Calculated properties

crystal; symmetry; system; theory; result
zinc-blende ZnS; -; uniaxial [111] strain of -0.8%; PW91; "ΔE vs. the undeformed cell 0.491 meV/atom; applied uniaxial stress (σ > 0 for tension) -0.933 GPa"
MgGeN2; R3m; biaxially strained by +1.5% in the (0001) plane, cell otherwise fixed; GGA-PBE; "ΔE vs. the undeformed cell 5.405 meV/atom; half-trace of the in-plane stress tensor (compression negative) 4.630 GPa"
InGaN2; R3m; +3.6% strain along the [0001] axis, no transverse cell relaxation; PET-OMat-S (machine-learned potential); "ΔE vs. the undeformed cell 15.81 meV/atom; applied uniaxial stress (σ > 0 for tension) 9.885 GPa"
K2NiF4-type Ba2SnO4; -; uniaxial [001] strain of +1.6%; PET-OMat-S (machine-learned potential); "ΔE vs. the undeformed cell 1.811 meV/atom; applied uniaxial stress (σ > 0 for tension) 2.063 GPa"
MgZn2O3; I-4m2; biaxially strained by +2% in the (100) plane, cell otherwise fixed; LDA; "ΔE vs. the undeformed cell 9.258 meV/atom; half-trace of the in-plane stress tensor (compression negative) 6.133 GPa"
AlSb; F-43m; +1.5% biaxial strain in the (001) plane; r²SCAN; "ΔE vs. the undeformed cell 3.552 meV/atom; half-trace of the in-plane stress tensor (compression negative) 1.266 GPa"
GaAs; -; biaxially strained by +4.5% in the (001) plane, cell otherwise fixed; GFN1-xTB (tight binding); "ΔE vs. the undeformed cell 34.34 meV/atom; half-trace of the in-plane stress tensor (compression negative) 4.569 GPa"
hexagonal close-packed Y; -; -1.5% isotropic strain within the (11-20) plane; MACE-MPA-0 (machine-learned potential); "ΔE vs. the undeformed cell 4.083 meV/atom; half-trace of the in-plane stress tensor (compression negative) -1.352 GPa"
antifluorite Li2Se; -; +1.5% isotropic strain within the (001) plane; SevenNet-0 (machine-learned potential); "ΔE vs. the undeformed cell 1.746 meV/atom; half-trace of the in-plane stress tensor (compression negative) 0.990 GPa"
NaCl-type BaS; -; +0.8% isotropic strain within the (001) plane; GGA-PBEsol; "ΔE vs. the undeformed cell 1.178 meV/atom; half-trace of the in-plane stress tensor (compression negative) 0.886 GPa"
MgZnO2; P3m1; biaxially strained by +1.5% in the (0001) plane, cell otherwise fixed; LDA; "ΔE vs. the undeformed cell 5.340 meV/atom; half-trace of the in-plane stress tensor (compression negative) 4.720 GPa"
Ge3Si; P-4m2; biaxially strained by +3% in the (001) plane, cell otherwise fixed; GGA-PBEsol; "ΔE vs. the undeformed cell 20.00 meV/atom; half-trace of the in-plane stress tensor (compression negative) 4.525 GPa"
zinc-blende SiGe; -; -1.6% isotropic strain within the (001) plane; PET-OMat-S (machine-learned potential); "ΔE vs. the undeformed cell 5.260 meV/atom; half-trace of the in-plane stress tensor (compression negative) -2.372 GPa"
B2NP; P-4m2; +1% uniaxial strain along [001], other dimensions held; GFN1-xTB (tight binding); "ΔE vs. the undeformed cell 1.254 meV/atom; applied uniaxial stress (σ > 0 for tension) 4.509 GPa"
cubic perovskite LiBaF3; -; uniaxial [001] strain of +1%; PET-OMat-S (machine-learned potential); "ΔE vs. the undeformed cell 0.371 meV/atom; applied uniaxial stress (σ > 0 for tension) 0.893 GPa"
CuAu-ordered GaAlAs2; P-4m2; -1.2% isotropic strain within the (110) plane; rev-vdW-DF2; "ΔE vs. the undeformed cell 2.356 meV/atom; half-trace of the in-plane stress tensor (compression negative) -1.329 GPa"
hcp Zr; -; uniaxial [11-20] strain of +1.2%; PET-OMat-S (machine-learned potential); "ΔE vs. the undeformed cell 0.712 meV/atom; applied uniaxial stress (σ > 0 for tension) 0.906 GPa"
MgO; Fm-3m; +2% biaxial strain in the (110) plane, other dimensions held; rigid-ion Morse (force field); "ΔE vs. the undeformed cell 9.095 meV/atom; half-trace of the in-plane stress tensor (compression negative) 7.283 GPa"
MgZnTe2; P-4m2; -1.5% isotropic strain within the (001) plane; MACE-MPA-0+D3(BJ) (machine-learned potential); "ΔE vs. the undeformed cell 1.834 meV/atom; half-trace of the in-plane stress tensor (compression negative) -0.649 GPa"
LiZnN; F-43m; +3% biaxial strain in the (111) plane, other dimensions held; PET-OMAD-S+D3(BJ) (machine-learned potential); "ΔE vs. the undeformed cell 15.20 meV/atom; half-trace of the in-plane stress tensor (compression negative) 8.251 GPa"
zinc-blende AlAs; F-43m; -1% uniaxial strain along [111]; PET-OMat-S (machine-learned potential); "ΔE vs. the undeformed cell 0.887 meV/atom; applied uniaxial stress (σ > 0 for tension) -1.218 GPa"
rock-salt ZrC; Fm-3m; -1.5% uniaxial strain along [110]; MACE-MPA-0 (machine-learned potential); "ΔE vs. the undeformed cell 4.475 meV/atom; applied uniaxial stress (σ > 0 for tension) -7.286 GPa"
Nb; Im-3m; +0.75% biaxial strain in the (001) plane; EAM (force field); "ΔE vs. the undeformed cell 1.365 meV/atom; half-trace of the in-plane stress tensor (compression negative) 1.571 GPa"
w-BN; P63mc; biaxially strained by -3.6% in the (10-10) plane, cell otherwise fixed; non-SCC DFTB (tight binding); "ΔE vs. the undeformed cell 43.12 meV/atom; half-trace of the in-plane stress tensor (compression negative) -33.40 GPa"